First-principles data

crystal, system, method, remark, initial-state O 1s binding-energy shift (relative to its element's mean in the defect-free film) [eV], initial-state O 1s binding-energy shift (relative to the same atom without the defect) [eV]
amorphous InGaZnO4, "O atom (bonded to 2 In and 2 Ga; 2.86 Å from the defect) (the lower in shift of 2 such) at an O vacancy holding one H (charge -1; as H on metal; the missing O was bonded to 3 In and 1 Zn; nearest metals Zn at 1.5 Å, Zn at 1.7 Å, Zn at 1.8 Å, Zn at 2.4 Å and Zn at 3.2 Å)", DFT-r2SCAN, "not checked against measurements; a learned potential made the glass; metals trap two of the electrons, and in HSE06 such forms are almost never as stable as charge +1; includes a lasting rearrangement of the glass; without the cell's charged background, about 0.2 eV higher per unit of positive charge; with the core hole its sign may differ", -0.08, -0.06
amorphous oxide of In and Ga in the atomic ratio 1:1, "O atom (bonded to 2 In and 1 Ga; 2.99 Å from the defect) at an O vacancy (charge +2; the missing O was bonded to 1 In and 2 Ga; nearest metals Ga at 1.7 Å, Ga at 1.8 Å, In at 2.1 Å, Ga at 3.0 Å and Ga at 3.2 Å)", DFT-r2SCAN, "not checked against measurements; a learned potential made the glass; without the cell's charged background, about 0.2 eV higher per unit of positive charge; with the core hole its sign may differ", -0.43, 0.01